{"formula": "BO adsorbed on Al/Sc-terminated Al3Sc(111)", "xc": "rev-vdW-DF2", "d_min(B–Al), adsorbate B to surface Al [angstrom]": 2.25, "d_min(B–Sc), adsorbate B to surface Sc [angstrom]": 2.41, "d_min(O–Sc), adsorbate O to surface Sc [angstrom]": 2.16, "B–O bond distance in the adsorbate [angstrom]": 1.27}
{"formula": "BBB adsorbed on the Al-terminated (110) surface of γ-TiAl", "xc": "rev-vdW-DF2", "d_min(B–Al), adsorbate B to surface Al [angstrom]": 2.14, "d_min(B–Ti), adsorbate B to surface Ti [angstrom]": 2.18, "internal B-B bond length of the adsorbate [angstrom]": 1.58}